{"compound": "FeAl₂SnO₆", "space_group": "P1, triclinic", "method": "r2SCAN+U", "Pugh's ratio B/G": 2.13, "longitudinal sound velocity [km/s]": 7.76, "transverse wave speed cT [km/s]": 4.17, "Debye velocity [km/s]": 4.66, "Debye temperature [K]": 646, "minimal lattice thermal conductivity (k_min) [W/m-K]": 1.9}
{"compound": "Sc₆RuGe₂", "space_group": "P6̄2m, hexagonal", "method": "r2SCAN", "remark": "metallic, and in good metals electrons carry most of the heat", "Pugh's ratio B/G": 1.83, "longitudinal sound velocity [km/s]": 5.76, "transverse wave speed cT [km/s]": 3.24, "Debye velocity [km/s]": 3.60, "Debye temperature [K]": 392, "minimal lattice thermal conductivity (k_min) [W/m-K]": 0.91}
{"compound": "Sr2Mg3H10", "space_group": "C2/m", "method": "r2SCAN", "Pugh's ratio B/G": 1.49, "longitudinal sound velocity [km/s]": 5.83, "transverse wave speed cT [km/s]": 3.47, "Debye velocity [km/s]": 3.84, "Debye temperature [K]": 508, "minimal lattice thermal conductivity (k_min) [W/m-K]": 1.4}
{"compound": "Ta₂Nb₃B₆", "space_group": "Cmmm, orthorhombic", "method": "r2SCAN", "remark": "metallic, and in good metals electrons carry most of the heat", "Pugh's ratio B/G": 1.32, "longitudinal sound velocity [km/s]": 7.67, "transverse wave speed cT [km/s]": 4.71, "Debye velocity [km/s]": 5.20, "Debye temperature [K]": 701, "minimal lattice thermal conductivity (k_min) [W/m-K]": 2.0}
{"compound": "W₃MoTe₂Se₄S₂", "space_group": "P3m1, trigonal", "method": "r2SCAN+rVV10", "Pugh's ratio B/G": 1.43, "longitudinal sound velocity [km/s]": 3.45, "transverse wave speed cT [km/s]": 2.07, "Debye velocity [km/s]": 2.29, "Debye temperature [K]": 247, "minimal lattice thermal conductivity (k_min) [W/m-K]": 0.55}
{"compound": "NiCr11S16", "space_group": "P-1", "method": "r2SCAN", "Pugh's ratio B/G": 1.69, "longitudinal sound velocity [km/s]": 5.98, "transverse wave speed cT [km/s]": 3.44, "Debye velocity [km/s]": 3.82, "Debye temperature [K]": 444, "minimal lattice thermal conductivity (k_min) [W/m-K]": 1.1}
{"compound": "Hf₇ZrO₁₆", "space_group": "P1, triclinic", "method": "r2SCAN", "Pugh's ratio B/G": 1.88, "longitudinal sound velocity [km/s]": 6.16, "transverse wave speed cT [km/s]": 3.44, "Debye velocity [km/s]": 3.83, "Debye temperature [K]": 510, "minimal lattice thermal conductivity (k_min) [W/m-K]": 1.5}
{"compound": "SrVRuAs₂", "space_group": "I4̄m2, tetragonal", "method": "r2SCAN", "remark": "metallic, and in good metals electrons carry most of the heat", "Pugh's ratio B/G": 3.11, "longitudinal sound velocity [km/s]": 4.15, "transverse wave speed cT [km/s]": 1.97, "Debye velocity [km/s]": 2.22, "Debye temperature [K]": 242, "minimal lattice thermal conductivity (k_min) [W/m-K]": 0.61}